Calculated properties

With r2SCAN+rVV10, we obtain for C13H23N3O3 (#1) a shear modulus of 4.9 GPa, a Young's modulus of 13.1 GPa, a Poisson ratio of 0.33, a density of 1.30 g/cm³, a hydrostatic bulk modulus of 12.8 GPa and a universal anisotropy index of 1.6.